Calculated properties

Compound & Case & Functional & Remark & Ionization potential [eV] \\
\hline
chromium chloride CrCl3 & sheet, biaxially strained in plane by +2% & DFT (LDA) & - & 6.50 \\
ordered W0.5Mo0.5S2 & sheet & optB88-vdW & - & 6.09 \\
Bi3SbSe6 & sheet & PBE+D3(BJ) & doubtful & 5.77 \\
B2PN & sheet, +1.6% uniaxial strain along the shortest lattice vector, other dimensions fixed & LAK & - & 5.36 \\
HfSnSSe3 & sheet & DFT-r2SCAN & - & 6.31 \\
GeYSbSe4 & sheet & rev-vdW-DF2 & - & 6.09 \\
BiSbSe3 & sheet, biaxially strained in plane by +1.2% & HSE03 & doubtful & 5.95 \\
As2Te3 & sheet & TPSS & - & 4.71 \\
ordered W0.5Mo0.5Se1.5Te0.5 & sheet & DFT-PBEsol & doubtful & 5.33 \\
thallium iodide TlI & sheet, biaxially strained in plane by +3% & PBE0@PBE & - & 6.30 \\
thallium gallium sulfide TlGaS2 & sheet, biaxially strained in plane by +2% & HSE06@PBE & doubtful & 7.22 \\
cadmium lead oxide CdPb3O4 & sheet & HSE06@PBE & doubtful & 5.34 \\
Ge2PBr & sheet & DFT-PBEsol & - & 5.53 \\
Sn3S4Se2 & sheet, +1.5% uniaxial strain in its plane, at right angles to a shortest lattice vector & PBE+D3(BJ) & - & 6.11 \\
thorium telluride ThTe3 & sheet & DFT-HSE06 & - & 6.00 \\
YInTe2Cl2 & sheet, biaxially strained in plane by +4.8% & DFT-PBEsol & doubtful & 5.97 \\
GeSe & sheet & DFT-PBE & - & 4.48 \\
GeSSe & sheet & DFT-PBEsol & doubtful & 5.92 \\
Hf2TiS5Se & sheet, keeping the Hf2ZrS5Se lattice & DFT-PBEsol & - & 6.12 \\
MoWTe4 & sheet & DFT-PBEsol & - & 4.85 \\
lead bromide PbBr2 & sheet, biaxially strained in plane by +2.4% & BLYP & - & 6.71 \\
SnSSe & sheet, +1.5% in-plane uniaxial strain perpendicular to the shortest lattice vector & HSE06@PBE & - & 6.60 \\
Mo3SSe5 & sheet & DFT-r2SCAN & doubtful & 5.53 \\
copper gallium bromide CuGaBr4 & sheet & DFT-PBEsol & - & 5.07 \\
WSeTe & sheet, uniaxial ε = +0.5% along the shortest lattice translation & DFT-PBEsol & - & 4.86 \\
AlBAs2 & sheet, on the lattice of AlBP2 & DFT-HSE06 & - & 5.35 \\
PtZrTiS6 & sheet, +3% biaxial strain in its plane & DFT-HSE06 & - & 7.01 \\
Bi2Te2S & sheet & PBE+D3 & doubtful & 5.35 \\
AlSe & sheet, +0.75% uniaxial strain along a shortest lattice vector & DFT (LDA) & - & 5.16 \\
ordered Hf0.5Ti0.5STe0.25Se0.75 & sheet, uniaxial ε = -1.5% along the shortest lattice translation & revPBE & doubtful & 5.28 \\
rubidium niobium chloride RbNbCl6 & sheet & DFT-r2SCAN & - & 8.00 \\
GeBiSbTe4 & sheet & DFT-r2SCAN & doubtful & 5.25 \\